Calculated properties

An N atom (in C3H8N; bonded to 2 C, and to Al of the surface) of reacted Hf(NEtMe)4 (split into C9H24HfN3 (on Al and N) and C3H8N (on Al)) on bare AlN(10-10) (coverage 0.59 per nm²) was studied in HSE06 ΔSCF on r2SCAN+rVV10 geometries (remark: its lab check passed, but had no case like this; other products may be lower), where its core-level N 1s binding energy (from the vacuum level of the adsorbate-free surface, calibrated to one measured line) equals 402.71 eV and its core-level N 1s binding-energy shift (relative to the substrate's own line) equals 1.59 eV. Within r2SCAN with half a core hole, an O atom (neighbours Ga at 1.92 Å (which has 4 O), In at 2.11 Å (5 O), In at 2.17 Å (5 O), In at 2.27 Å (6 O)) in amorphous InGaZnO_x (In/Ga/Zn molar ratio 2/1/1) (defect-free, melt-quenched sample 5, broadened by 1 eV, energy scale aligned to the experimental peak of ZnO) (remark: not checked against measurements; a learned potential made the glass) is found to have a peak cross-section of the O K-edge absorption (1st of 3 peaks) of 1.14 Mb, a peak cross-section of the O K-edge absorption (2nd of 3 peaks) of 0.78 Mb and a peak cross-section of the O K-edge absorption (3rd of 3 peaks) of 0.42 Mb. Within hybrid DFT (HSE06), P on Ga's site in zinc-blende GaAs (F-43m) (remark: unreliable, as a larger cell changes the relaxation energy greatly) is found to have a relaxation energy (electron capture at charge +2) of 0.21 eV. Al(CH<sub>3</sub>)<sub>3</sub>* → Al(CH<sub>3</sub>)<sub>2</sub>* + CH<sub>3</sub>* on the (110) face of NiAl, Al/Ni-terminated, with 3.2 PF<sub>3</sub> nm⁻² preadsorbed (cell cross-section 0.94 nm^2) was studied in r2SCAN+rVV10//rev-vdW-DF2 (remark: this method puts whole depositions too far uphill; it may split as it lands), where its reaction energy (each species adsorbed separately) equals -0.49 eV. The Ti<sub>Mg</sub>–Sc<sub>Mg</sub> center in rock salt magnesia (ground-state structure at each charge state q) was studied in hybrid DFT (HSE06) (remark: the pair may not be bound; the supercell may bias an open shell's anisotropy; not checked against measurements), where its lowest principal value of the elastic dipole (positive if it expands the crystal) (charge +2, Fermi level at the valence band top) equals 7.1 eV, its middle principal value of the elastic dipole (positive if it expands the crystal) (charge +2, Fermi level at the valence band top) equals 8.5 eV and its highest principal value of the elastic dipole (positive if it expands the crystal) (charge +2, Fermi level at the valence band top) equals 9.1 eV. Within binary-encounter-Bethe (BEB) theory on G0W0 levels//ωB97X-D3(BJ), gaseous Sn(NH2) (name: amidotin) (remark: not checked against measurements) is found to have a total electron-impact ionization cross section at 50 eV of 7.99 Å², a total electron-impact ionization cross section at 70 eV of 7.83 Å², a total electron-impact ionization cross section at 100 eV of 7.18 Å², a total electron-impact ionization cross section at 200 eV of 5.28 Å², a total electron-impact ionization cross section at 500 eV of 2.94 Å² and a total electron-impact ionization cross section at 1000 eV of 1.74 Å². Within r2SCAN+rVV10 on rescaled rev-vdW-DF2 geometries, inward sulfur diffusion at NbSi<sub>2</sub>(10-12) (Si-terminated) (θ_S = 1.0 atoms/nm², lowest surface minimum → lowest subsurface minimum ≤ 2.15 Å deep) (remark: not checked against measurements; a lower route may have been missed; the saddle leads to a state with a displaced host atom) is found to have an overall barrier (without zero-point energy) of 5.59 eV. the gas-phase protolysis MoF6 + CH3C(O)OH → Mo(CH3C(O)O)F5 + HF was studied in ωB97M-V//ωB97X-D3(BJ) (remark: this method missed its lab check on activation energies; the saddle lies below the separated products), where its activation enthalpy at 298 K (from separated reactants, singlet path) equals 32.5 kJ/mol.